Calculated properties

1. Rh₂GeAs (space group Pmc2₁, No. 26): r2SCAN 4d orbital population per Rh atom (occupied states) 8.3, centroid of the occupied Rh 4d PDOS (EF = 0) -3.06 eV, 4s orbital population per Ge atom (occupied states) 1.4, centroid of the occupied Ge 4s PDOS (EF = 0) -9.27 eV, 4p orbital population per Ge atom (occupied states) 2.6, centroid of the occupied Ge 4p PDOS (EF = 0) -4.03 eV
2. LaAg₁₀Zn₂ (space group Fmmm, No. 69): r2SCAN shortest Ag–Ag distance 2.68 Å, shortest Zn–Zn distance 2.68 Å, nearest-neighbour bond length d(Ag–Zn) 2.69 Å, nearest-neighbour bond length d(La–Ag) 3.33 Å
3. Mo₂IrPt (space group Pmmm, No. 47): r2SCAN interband contribution to ε2 at 3 eV 31, interband contribution to ε2 at 5 eV 12
4. La3Rh4Ga4 (space group C2/m): r2SCAN reflectance at 450 nm 54 %, reflectance at 550 nm 57 %, reflectance at 633 nm 56 %, reflectance at 650 nm 56 %
5. Ba₃Fe₂PtO₉ (space group P-3m1, No. 164): r2SCAN+U Vzz at the Fe nucleus 2.04 ×10²¹ V/m², EFG asymmetry parameter η at the Fe site 0.00
6. K₂CuPu₃O₁₂ (space group P-1, No. 2): r2SCAN+U formation energy per atom -2.18 eV per atom
7. güggenite (Cu₂MgO₃): r2SCAN ⟨μ_spin(Cu)⟩ including induced moments 0.77 Bohr magnetons
8. HfGa₂Al (space group I-4m2, No. 119): r2SCAN V/N 16.8 Å³ per atom
9. Ti₂Ta₂C₃ (space group C2/m, No. 12): r2SCAN unscreened intraband plasma energy 2.98 eV, minimum Drude plasma frequency over polarization directions 2.81 eV, energy of the lowest-lying plasmon 22.61 eV, solar absorptance αs (opaque) 46 %, luminous transmittance T_lum for a 10 nm thin film 25 %, width of the hyperbolic frequency range 0.00 eV
10. Fr₂TlYF₆ (space group Fm-3m, No. 225): r2SCAN 2p orbital population per F atom (occupied states) 5.7, VBM-referenced center of mass of the occupied F 2p partial DOS -2.60 eV
11. Mo₃Al₂Ge₄ (space group C2, No. 5): r2SCAN real permittivity ε′ at 633 nm 18, imaginary part of the dielectric function at 633 nm 19
12. RbV₂MoO₈ (space group P-1, No. 2): r2SCAN+U conduction-band effective mass at 6° from the a axis 0.81 m_0, electron effective mass m* along a direction tilted 6° from the reciprocal axis b* 5.0 m_0, effective mass of electrons at an angle of 2° to the normal of the ab plane 30 m_0
13. PtAg2Au6 (space group C2/m): r2SCAN real permittivity ε′ at 633 nm -8.5, imaginary part of the dielectric function at 633 nm 11
14. Tl₂ZnMnF₆ (space group Fm-3m, No. 225): r2SCAN+U shifted to the HSE06 gap photon energy hν at the 10 per micron onset of direct absorption 5.71 eV, direct optical absorption coefficient α at λ = 589 nm 0.00 per μm, ideal solar cell efficiency for a 0.5 μm thick absorber with direct absorption only 0.0 %
15. BiNpBr₆ (space group C2/m, No. 12): HSE06 calculated bandgap 2.65 eV
16. Ba₄P₂O (space group Cmce, No. 64): HSE06 calculated bandgap 1.59 eV
17. Ba6Te3SeBr2 (space group C2/m): r2SCAN+rVV10 formation energy per atom -2.10 eV per atom
18. NbV2Al (space group P4/mmm): r2SCAN nearest-neighbour bond length d(Nb–V) 2.72 Å, nearest-neighbour bond length d(V–Al) 2.72 Å
19. KPu₂F₆ (space group I4/mmm, No. 139): r2SCAN+U Vzz at the K nucleus -1.73 ×10²¹ V/m², EFG asymmetry parameter η at the K site 0.12, unsigned quadrupole coupling constant (QCC) of K 2.52 MHz, highest K NQR frequency 1.27 MHz
20. BiUSe₄ (space group C2/m, No. 12): HSE06 calculated smallest direct gap 1.74 eV
21. BaLaAuSe₂S (space group Cmcm, No. 63): r2SCAN+rVV10 Bader partial charge averaged over Ba sites 1.47 e, Bader partial charge averaged over La sites 1.84 e, Bader partial charge averaged over Au sites -0.16 e, Bader partial charge averaged over Se sites -1.05 e, Bader partial charge averaged over S sites -1.04 e
22. Lu3Au3Sb4 (space group I-43d): r2SCAN 5s orbital population per Sb atom (occupied states) 1.6, VBM-referenced center of mass of the occupied Sb 5s partial DOS -9.31 eV, 5p orbital population per Sb atom (occupied states) 3.7, VBM-referenced center of mass of the occupied Sb 5p partial DOS -2.89 eV
23. Bi₆TiO₈(PO₄)₂ (space group C2, No. 5): r2SCAN 44 component of the elastic stiffness tensor in Voigt notation 35.7 GPa, 55 component of the elastic stiffness tensor in Voigt notation 42.0 GPa, 66 component of the elastic stiffness tensor in Voigt notation 26.4 GPa, 15 component of the elastic stiffness tensor in Voigt notation 13.4 GPa, 25 component of the elastic stiffness tensor in Voigt notation 3.3 GPa, 35 component of the elastic stiffness tensor in Voigt notation 11.8 GPa
24. CsCoScSe3 (space group Cmcm): r2SCAN+rVV10 energy above hull (E_hull) 0.0 meV atom⁻¹, cohesive energy 4.40 eV per atom, crystal density 4.86 g/cm3